DFT results

Compound	Case	Theory	Remark	Result
amorphous Si76H24 at 2.041 g/cm³	-	r²SCAN+rVV10	a learned potential made the glass	harmonic heat capacity at 500 K 0.960 J/g·K; harmonic heat capacity at 600 K 0.998 J/g·K
glassy silicon boron oxynitride (Si$_{0.66}$B$_{0.34}$O$_{0.563}$N$_{0.845}$)	-	r²SCAN+rVV10	a learned potential made the glass	mean Z*_B 2.11 e; mean Z*_N -2.13 e; mean Z*_O -1.83 e; mean Z*_Si 3.20 e
amorphous Sc2O3	interstitial Al, mean over sites	HSE	this method missed its lab check; a learned potential made the glass	E$_t$ − E$_V$, vertical transition +1 → +2 2.28 eV; vertical charge transition level below the CBM, charge +1 to +2 3.21 eV
glassy Si$_{0.39}$Sc$_{0.29}$Al$_{0.26}$Y$_{0.06}$O$_{1.7}$	-	HSE	a learned potential made the glass	computed band gap including tail states 5.535 eV
glassy Ti$_{0.49}$Hf$_{0.28}$Ta$_{0.23}$O$_{2.12}$	-	r²SCAN+rVV10	a learned potential made the glass	clamped-ion relative permittivity 4.87; static permittivity ε$_s$ 22.9
amorphous Hf58Zr42 oxynitride with 35% N	-	r²SCAN+rVV10	a learned potential made the glass	mass density ρ$_m$ 8.156 g/cc; Young's modulus of elasticity 158.430 GPa; mean cation coordination number 6.126; mean nearest-neighbour bond distance 2.139 Å; formation energy -2.961 eV atom⁻¹
glassy Zn$_{0.35}$In$_{0.27}$Sn$_{0.24}$Al$_{0.14}$O$_{1.45}$	-	r²SCAN	a learned potential made the glass	ε(0) 14.358
glassy Al$_{0.44}$Si$_{0.32}$Sc$_{0.24}$O$_{1.66}$	-	r²SCAN	a learned potential made the glass	formation energy -3.174 eV atom⁻¹
glassy Hf$_{0.52}$Al$_{0.32}$Zr$_{0.16}$O$_{1.84}$	-	r²SCAN+rVV10	a learned potential made the glass; this method failed its lab check; its conductivities tend to be low	100 K thermal conductivity by the Allen-Feldman (AF) method 0.386 W m⁻¹ K⁻¹; 150 K thermal conductivity by the Allen-Feldman (AF) method 0.555 W m⁻¹ K⁻¹; 200 K thermal conductivity by the Allen-Feldman (AF) method 0.689 W m⁻¹ K⁻¹; 250 K thermal conductivity by the Allen-Feldman (AF) method 0.789 W m⁻¹ K⁻¹; 400 K thermal conductivity by the Allen-Feldman (AF) method 0.958 W m⁻¹ K⁻¹; 500 K thermal conductivity by the Allen-Feldman (AF) method 1.01 W m⁻¹ K⁻¹
amorphous Ge36Si14Se50	-	r²SCAN+rVV10	a learned potential made the glass; this method failed its lab check; its conductivities tend to be low	Allen–Feldman thermal conductivity κ$_{AF}$ at 300 K 0.187 W m⁻¹ K⁻¹; α(300 K) 0.131 mm²/s
amorphous Zn76Ga24 oxide	-	r²SCAN+rVV10	a learned potential made the glass	clamped-ion relative permittivity 3.99; static permittivity ε$_s$ 12.9
amorphous Si20As13Se67	-	r²SCAN with HSE06's shift	a learned potential made the glass; this method failed a lab check: Tauc gap, between like materials	computed Tauc gap energy E$_T$ 2.035 eV
glassy Ta$_{0.93}$Ti$_{0.07}$O$_{2.46}$	-	r²SCAN+rVV10	a learned potential made the glass; this method failed its lab check; its conductivities tend to be low	100 K thermal conductivity by the Allen-Feldman (AF) method 0.358 W m⁻¹ K⁻¹; 150 K thermal conductivity by the Allen-Feldman (AF) method 0.478 W m⁻¹ K⁻¹; 200 K thermal conductivity by the Allen-Feldman (AF) method 0.565 W m⁻¹ K⁻¹; 250 K thermal conductivity by the Allen-Feldman (AF) method 0.628 W m⁻¹ K⁻¹; 400 K thermal conductivity by the Allen-Feldman (AF) method 0.737 W m⁻¹ K⁻¹; 500 K thermal conductivity by the Allen-Feldman (AF) method 0.773 W m⁻¹ K⁻¹
glassy carbon-hydrogen (81 at.% C and 19 at.% H, 2.482 g/cc)	-	r²SCAN+rVV10	a learned potential made the glass; this method failed its lab check; its conductivities tend to be low	Allen–Feldman thermal conductivity κ$_{AF}$ at 300 K 1.71 W m⁻¹ K⁻¹; α(300 K) 0.897 mm²/s
glassy Sn$_{0.71}$Si$_{0.29}$O$_x$	-	r²SCAN+rVV10	a learned potential made the glass	κ$_{min}$ (Cahill-Pohl, 300 K) 0.92 W m⁻¹ K⁻¹; glass-limit thermal conductivity from Cahill's formula for T ≫ Θ$_D$ 1.0 W m⁻¹ K⁻¹; speed of sound (longitudinal) 4.92 km s⁻¹; transverse acoustic velocity 2.67 km s⁻¹
glassy hafnium aluminum oxynitride (Hf$_{0.71}$Al$_{0.29}$O$_{1.129}$N$_{0.484}$)	-	r²SCAN+rVV10	a learned potential made the glass	κ$_{min}$ (Cahill-Pohl, 300 K) 1.0 W m⁻¹ K⁻¹; glass-limit thermal conductivity from Cahill's formula for T ≫ Θ$_D$ 1.2 W m⁻¹ K⁻¹; speed of sound (longitudinal) 5.24 km s⁻¹; transverse acoustic velocity 2.83 km s⁻¹
amorphous Ga65In27Zn8 oxide	-	r²SCAN+rVV10	a learned potential made the glass	mass density ρ$_m$ 5.823 g/cc; Young's modulus of elasticity 111.222 GPa; mean cation coordination number 4.915; mean nearest-neighbour bond distance 1.989 Å; formation energy -1.916 eV atom⁻¹
amorphous Si50Hf27Al23 oxynitride with 50% N	-	r²SCAN+rVV10	a learned potential made the glass; this method failed its lab check; its conductivities tend to be low	600 K thermal conductivity by the Allen-Feldman (AF) method 1.03 W m⁻¹ K⁻¹
amorphous Si84Ti16 oxide	-	r²SCAN+rVV10	a learned potential made the glass	κ$_{min}$ (Cahill-Pohl, 300 K) 0.98 W m⁻¹ K⁻¹; glass-limit thermal conductivity from Cahill's formula for T ≫ Θ$_D$ 1.1 W m⁻¹ K⁻¹; speed of sound (longitudinal) 5.50 km s⁻¹; transverse acoustic velocity 3.25 km s⁻¹
amorphous Al3O3N	-	r²SCAN+rVV10	a learned potential made the glass	harmonic heat capacity at 100 K 0.207 J/g·K; harmonic heat capacity at 150 K 0.380 J/g·K; harmonic heat capacity at 200 K 0.538 J/g·K; harmonic heat capacity at 250 K 0.670 J/g·K; harmonic heat capacity at 300 K 0.776 J/g·K; harmonic heat capacity at 400 K 0.922 J/g·K
glassy Hf$_{0.62}$Nb$_{0.23}$Sc$_{0.1}$Zr$_{0.05}$O$_{2.06}$	-	r²SCAN+rVV10	a learned potential made the glass; this method failed its lab check; its conductivities tend to be low	600 K thermal conductivity by the Allen-Feldman (AF) method 0.996 W m⁻¹ K⁻¹
amorphous Si64Mg19La17 oxide	-	a learned potential	-	ρ$_{mass}$ 3.173 g/cc; total atomic number density 70.535 atoms/nm³; mean cation coordination number 4.634
glassy Zr$_{0.94}$Sc$_{0.06}$O$_{1.97}$	-	r²SCAN+rVV10	a learned potential made the glass	harmonic heat capacity at 100 K 0.176 J/g·K; harmonic heat capacity at 150 K 0.282 J/g·K; harmonic heat capacity at 200 K 0.365 J/g·K; harmonic heat capacity at 250 K 0.425 J/g·K; harmonic heat capacity at 300 K 0.468 J/g·K; harmonic heat capacity at 400 K 0.523 J/g·K
glassy In$_{0.68}$Ge$_{0.19}$Zn$_{0.13}$O$_{1.53}$	-	r²SCAN+rVV10	a learned potential made the glass	mean Z*_Ge 3.45 e; mean Z*_In 3.27 e; mean Z*_O -2.06 e; mean Z*_Zn 2.18 e
glassy O-Ge (33.3 at.% Ge, balance O)	electrons trapped by the film itself	HSE	this method missed its lab check; a learned potential made the glass; often inside a band	standard deviation of the site distribution of vertical levels for the -1 to -2 transition, referenced to the valence band top 0.16 eV
glassy Hf$_{0.6}$Sc$_{0.23}$La$_{0.17}$O$_{1.8}$	-	r²SCAN with HSE06's shift	a learned potential made the glass	computed Tauc gap energy E$_T$ 5.509 eV; refractive index at 633 nm 2.067
glassy Al$_{0.72}$Hf$_{0.12}$Zr$_{0.09}$Y$_{0.07}$O$_{1.6}$	-	r²SCAN+rVV10	a learned potential made the glass	mass density ρ$_m$ 4.555 g/cc; Young's modulus of elasticity 146.224 GPa; mean cation coordination number 5.079; mean nearest-neighbour bond distance 1.935 Å; formation energy -3.380 eV atom⁻¹
glassy Hf$_{0.58}$Si$_{0.25}$Nb$_{0.17}$O$_{2.08}$	-	r²SCAN+rVV10	a learned potential made the glass	dens. 6.53 g/cc
glassy Hf$_{0.4}$Zr$_{0.35}$Al$_{0.25}$O$_{1.88}$	-	r²SCAN+rVV10	a learned potential made the glass; this method failed its lab check; its conductivities tend to be low	600 K thermal conductivity by the Allen-Feldman (AF) method 1.08 W m⁻¹ K⁻¹
amorphous H32N31B22Si15 at 1.967 g/cm³	-	r²SCAN+rVV10	a learned potential made the glass	mean Z*_B 1.73 e; mean Z*_H -0.36 e; mean Z*_N -2.16 e; mean Z*_Si 2.68 e
glassy Ti$_{0.58}$Nb$_{0.42}$O$_{2.21}$	-	r²SCAN+rVV10	a learned potential made the glass	mass density ρ$_m$ 4.119 g/cc; Young's modulus of elasticity 94.417 GPa; mean cation coordination number 5.581; mean nearest-neighbour bond distance 1.945 Å; formation energy -3.079 eV atom⁻¹
glassy Nb$_{0.33}$Al$_{0.29}$Ti$_{0.2}$Ge$_{0.18}$O$_{2.02}$	-	r²SCAN+rVV10	a learned potential made the glass	harmonic heat capacity at 100 K 0.212 J/g·K; harmonic heat capacity at 150 K 0.333 J/g·K; harmonic heat capacity at 200 K 0.431 J/g·K; harmonic heat capacity at 250 K 0.508 J/g·K; harmonic heat capacity at 300 K 0.567 J/g·K; harmonic heat capacity at 400 K 0.646 J/g·K